* methylated amorphous SiO2 (a model of SiOCH), with 2.8 Si-CH3 and 1.4 OH per nm², bis(ethylcyclopentadienyl)ruthenium adsorbed on a full inhibitor layer of bis(dimethylamino)dimethylsilane (bound by SiMe2(NMe2)2 + H* → SiC4H12N* + C2H7N; 0.7 per nm²), 1.45 nm² cell: optB88-vdW//r²SCAN+rVV10 (remark: not checked against measurements; one patch of a glass that a learned potential made; the slab may have a lower form) adsorption energy of the intact molecule, negative when bound -1.03 eV
* amorphous Si3N4 film surface with NH2 and NH site densities of 4.3 and 4.3 nm⁻², respectively, tricarbonyl(trimethylenemethane)ruthenium adsorbed on a full inhibitor layer of hexafluoroacetylacetone (enol) (bound by Hhfac + NH2* → C5HO2F6* + NH3; 1.7 per nm²), supercell area of 1.16 nm²: HSE06-D3(BJ)//r²SCAN+rVV10 (remark: not checked against measurements; one patch of a glass that a learned potential made; the slab has a lower form) adsorption energy of the intact molecule, negative when bound -0.45 eV
* bare W(110) slab, tetrakis(dimethylamido)molybdenum adsorbed on a full inhibitor layer of (dimethylamino)trimethylsilane (bound by SiMe3(NMe2) → SiC5H14N* + ½ H2; 2.0 per nm²), less one molecule per cell,, supercell area of 1.48 nm²: optB88-vdW//r²SCAN+rVV10 (remark: not checked against measurements) adsorption energy of the intact molecule, negative when bound -2.70 eV